Computed values

Formula	Space group	Method	Mass per unit volume [g/cm³]	Cell parameter a [Å]	Average distance from the Se site to the atoms in its nearest-neighbour shell [Å]
MgGe2SnSe5	P3m1	rev-vdW-DF2	5.324	3.996	2.829